Q: What does r²SCAN molecular dynamics give for the recoil ejection of H from the surface of initially bare Cu(111), then modified (added H: 1.5 per nm²) (kick along the outward normal to the H atom, which has 3 H-Cu bonds to the surface and is outermost, 0.66 nm² cell at 0 K, one trajectory after a recoil of 2.719 eV)?
A: The site-projected magnetic moment of the H (atomic spheres) at 2.43 fs is 0.00 μB, the site-projected magnetic moment of the H (atomic spheres) at 5.37 fs is 0.00 μB, the site-projected magnetic moment of the H (atomic spheres) at 9.68 fs is 0.28 μB and the site-projected magnetic moment of the H (atomic spheres) at 15.17 fs is 0.34 μB.